Calculated properties

the Cd2BaCs2Te4 (010) surface (C2/m, monoclinic) (film 4.7 angstroms in thickness) was studied in DFT-r2SCAN, where its γ_surf equals 0.25 J m-2.
Within DFT-r2SCAN, the ZnAu3 (11-20) surface (P-6m2, hexagonal) (film 5.8 angstroms in thickness) is found to have a γ_surf of 0.92 J m-2.
The (001) facet of barium indate (Ba2In2O5) (C2/m, monoclinic) (film 11.9 angstroms in thickness) was studied in HISS (remark: doubtful: it includes the strain energy of another functional's geometry), where its γ_surf equals 1.11 J m-2.
Within optPBE-vdW, the (11-20) surface of Mg2Pb3S4Se (R-3m) (8.0 Å film) (remark: doubtful: it includes the strain energy of another functional's geometry) is found to have a γ_surf of 0.41 J m-2.
Within DFT-HSE06, the (100) surface of Nb2Ti3C5 (C2/m) (13.3 Å film) (remark: doubtful: it includes the strain energy of another functional's geometry) is found to have a γ_surf of 3.97 J m-2.
the Ga2CuPtCa (100) surface (I-4m2, tetragonal) (film 4.1 angstroms in thickness) was studied in vdW-DF-cx (remark: doubtful: it includes the strain energy of another functional's geometry), where its γ_surf equals 1.22 J m-2.
the RhIr2Cr (100) surface (Ama2, orthorhombic) (film 8.5 angstroms in thickness) was studied in MS-B86bl (remark: doubtful: it includes the strain energy of another functional's geometry), where its γ_surf equals 2.55 J m-2.
Within DFT-r2SCAN, the NiV2TiSi2 (11-20) surface (R-3m, rhombohedral) (film 3.7 angstroms in thickness) is found to have a γ_surf of 1.59 J m-2.
the Ga2Ni4Y2Sr (110) surface (C2/m, monoclinic) (film 7.6 angstroms in thickness) was studied in r²SCAN+rVV10, where its γ_surf equals 1.63 J m-2.
The (010) surface of La2C2O (C2/c) (6.4 Å film) was studied in DFT (LDA) (remark: doubtful: it includes the strain energy of another functional's geometry), where its γ_surf equals 1.04 J m-2.
The (100) surface of WRuNi2 (I-4m2) (3.7 Å film) was studied in r²SCAN+rVV10, where its γ_surf equals 3.34 J m-2.
the AuKSe (010) surface (Cmcm, orthorhombic) (film 12.2 angstroms in thickness) was studied in optPBE-vdW (remark: doubtful: it includes the strain energy of another functional's geometry), where its γ_surf equals 0.31 J m-2.